{"formula": "α-cristobalite SiO2(101) surface with 4.9 single silanols/nm²", "case": "etch step (*O)SiF3 + CH3F(g) → *OCH3 + SiF4(g) (CH3F breaking the last Si-O back bond; once the site has reacted with 2 HF), lateral cell size: 1.63 nm²", "xc": "HSE06-D3(BJ)//r2SCAN+rVV10 with a CCSD(T) cluster correction", "remark": "not checked against measurements", "initial-state adsorption energy E_ad (negative for binding) [eV]": -0.34, "net energy change from isolated reactants to isolated products [eV]": -0.17, "reaction energy from separated reactants to adsorbed products [eV]": -0.23, "desorption energy of the gas-phase product [eV]": 0.06}
{"formula": "reaction Ti(CH3NCH2)(N(CH3)2)3* → Ti(N(CH3)2)3* + CH3NCH2* on Al-terminated γ-TiAl(110)", "xc": "optB88-vdW//rev-vdW-DF2", "remark": "this method puts whole depositions too far uphill", "reaction energy with each species adsorbed separately [eV]": -0.79}
{"formula": "OH-terminated amorphous Ta2O5 (4.7 OH/nm²)", "case": "reaction O-H* + Zr(NMe2)4 → O-Zr(NMe2)3* + HNMe2 (first ligand exchange), 1.27 nm² simulation cell", "xc": "r2SCAN+rVV10", "remark": "one patch of a glass that a learned potential made; other bonds change too", "Zr-O bond length of the newly formed bond in the product [Å]": 1.99}
{"formula": "Al(Me-amd)Cl2 adsorbed on Al/Rh-terminated RhAl(110)", "case": "Me-amd: N,N'-dimethylacetamidinate", "xc": "optB88-vdW//rev-vdW-DF2", "remark": "the same calculation in rev-vdW-DF2 missed its lab check on binding energies", "ΔG of adsorption at 200 °C and a pressure of 10 Pa, harmonic adsorbate model [eV]": -0.22, "ΔG of adsorption at 300 °C and a pressure of 10 Pa, harmonic adsorbate model [eV]": 0.12, "ΔG of adsorption at 400 °C and a pressure of 10 Pa, harmonic adsorbate model [eV]": 0.45}